Simulation summary

When BaAl2SiO6 (space group R32) is calculated with DFT (r2SCAN), the net magnetic moment is 0.00 μB/atom.
When MoWN4H4 (space group P-6m2, #187) is calculated with r2SCAN+rVV10, the net magnetic moment is 0.00 μB/atom.
When Pd6Co2Fe (space group P-31m, #162) is calculated with DFT (r2SCAN), the net magnetic moment is 1.03 μB/atom.
When In3N (space group Imm2) is calculated with DFT (LDA), the net magnetic moment is 0.00 μB/atom.
We ran DFT (r2SCAN) on disodium disilicate (Na2Si2O5) (space group P2/c, #13) and found that its net magnetic moment is 0.00 μB/atom.
We ran r2SCANh on Ca23PbW7PoO48 (space group P1) and found that its net magnetic moment is 0.00 μB/atom.
When Pd16Hf5ScSi7 (space group I4mm, #107) is calculated with DFT (LDA), the net magnetic moment is 0.00 μB/atom.
When Zn7Mg5O12 (space group Pm, #6) is calculated with r2SCAN+rVV10, the net magnetic moment is 0.00 μB/atom.
We ran r2SCAN+rVV10 on Pd3Se2 (space group R32, #155) and found that its net magnetic moment is 0.00 μB/atom.
We ran DFT (r2SCAN) on Ga16As15N (space group I-43m, #217) and found that its net magnetic moment is 0.00 μB/atom.
We ran r2SCAN+rVV10 on In4SbSe3 (space group I4/mmm) and found that its net magnetic moment is 0.00 μB/atom.
When AlAu3Hf4N2 (space group P-3m1, #164) is calculated with DFT (r2SCAN), the net magnetic moment is 0.00 μB/atom.
We ran DFT (r2SCAN) on Al2HfSc2C4 (space group R-3m, #166) and found that its net magnetic moment is 0.00 μB/atom.
When Tl2Hf5B8 (space group R-3m, #166) is calculated with DFT (r2SCAN), the net magnetic moment is 0.00 μB/atom.
When Sn16Zn15GeAs8P24 (space group P1, #1) is calculated with r2SCANh, the net magnetic moment is 0.00 μB/atom.
We ran hybrid DFT (HSE06) on Ga2SiO5 (space group P2_1/m, #11) and found that its net magnetic moment is 0.00 μB/atom.
When GaKSiTe4 (space group P4/nbm, #125) is calculated with r2SCAN+rVV10, the net magnetic moment is 0.00 μB/atom.
We ran DFT (r2SCAN) on Ni2NbSi2 (space group I4/mmm, #139) and found that its net magnetic moment is 0.00 μB/atom.
When Mn4ZnAgSe8 (space group F-43m, #216) is calculated with DFT (r2SCAN), the net magnetic moment is 1.07 μB/atom.
We ran B3LYP on Te20O41 (space group P1, #1) and found that its net magnetic moment is 0.00 μB/atom.
We ran DFT (r2SCAN) on Ni2V3Si (space group Fd-3m, #227) and found that its net magnetic moment is 0.84 μB/atom.
We ran DFT (r2SCAN) on NbTaC2 (space group I4_1/amd, #141) and found that its net magnetic moment is 0.00 μB/atom.
When C40 TiSi2 (space group P6222) is calculated with DFT-PBEsol, the net magnetic moment is 0.00 μB/atom.
We ran r2SCAN+rVV10 on Ge30Sb7 (space group P2/m, #10) and found that its net magnetic moment is 0.00 μB/atom.
We ran DFT-PBEsol on CoNb2O3 (space group P4/mmm) and found that its net magnetic moment is 0.00 μB/atom.
We ran r2SCAN+D4 on boron nitride (BN) (space group P-62c, #190) and found that its net magnetic moment is 0.00 μB/atom.
When calcium monoaluminate (CaAl2O4) (space group Fd-3m, #227) is calculated with DFT (r2SCAN), the net magnetic moment is 0.00 μB/atom.
When barium monosilicide (BaSi) (space group Cmcm, #63) is calculated with r2SCAN+rVV10, the net magnetic moment is 0.00 μB/atom.
When AlAgI4 (space group P-42c, #112) is calculated with r2SCAN+rVV10, the net magnetic moment is 0.00 μB/atom.
When GeSbAsTe5 (space group Pnma, #62) is calculated with r2SCAN+rVV10, the net magnetic moment is 0.00 μB/atom.
We ran DFT (r2SCAN) on AlGa2N3 (space group P-4m2, #115) and found that its net magnetic moment is 0.00 μB/atom.
We ran DFT (r2SCAN) on Co13Ir2 (space group P-1) and found that its net magnetic moment is 1.75 μB/atom.